crystal; space group; method; mean interband ε2 from 800 to 2500 nm
SrLaAgSi3; Fmmm; DFT (r2SCAN); 16
V5Mn4Co; P4/mmm; DFT (r2SCAN); 36
Sc4RuIr2; R-3m; DFT (r2SCAN); 44
ZrIr4Ga3; P4/mmm; DFT (r2SCAN); 19